amorphous SiO2 with 4.1 OH per nm², reaction O-H* + O-B(OiPr)2* → (O)2B(OiPr)* + iPrOH (later ligand exchange; following O-H* + B(OiPr)3 → O-B(OiPr)2* + iPrOH; the grafted B is bonded to one O of the surface), 1.45 nm² cell by transition-state theory on r2SCAN+rVV10 (remark: this method missed its lab check on barriers; one patch of a glass that a learned potential made; the products lie above the transition state) → log10 of the rate constant of crossing the barrier in s⁻¹ (100 °C) 2.3, log10 of the rate constant of crossing the barrier in s⁻¹ (200 °C) 4.4, log10 of the rate constant of crossing the barrier in s⁻¹ (300 °C) 5.7, log10 of the rate constant of crossing the barrier in s⁻¹ (400 °C) 6.7
β-Si3N4(0001) with 6.0 NH2 and 6.0 NH per nm², reaction N-SiH2Cl* + NH3 + NH3 → N-SiH2(NH2)* + NH3·HCl (co-reactant's ligand exchange; following N-H* + SiH2Cl2 → N-SiH2Cl* + HCl; the grafted Si is bonded to one NH of the surface), 1.50 nm² cell by transition-state theory on r2SCAN+rVV10 (remark: this method missed its lab check on barriers; the products lie above the transition state) → log10 of the rate constant of crossing the barrier in s⁻¹ (from the adsorbed state, 100 °C) 7.4, log10 of the rate constant of crossing the barrier in s⁻¹ (from the adsorbed state, 200 °C) 8.4, log10 of the rate constant of crossing the barrier in s⁻¹ (from the adsorbed state, 300 °C) 9.0, log10 of the rate constant of crossing the barrier in s⁻¹ (from the adsorbed state, 400 °C) 9.5